Calculations on In2SbSe (C2/m) with PET-MAD-S 1.6 (machine-learned potential) yield a bulk modulus B of 54 GPa.

Calculations on Ta<sub>3</sub>Au<sub>2</sub> (I4/mmm) with PBEsol yield a bulk modulus B of 216 GPa.